First-principles data

crystal & method & remark & bond dissociation energy at 0 K [eV] \\
\hline
the gas-phase dissociation SiF2(OH)2 → SiF2(OH) + OH & CCSD(T)//ωB97X-D3(BJ) & not checked against measurements & 5.98 \\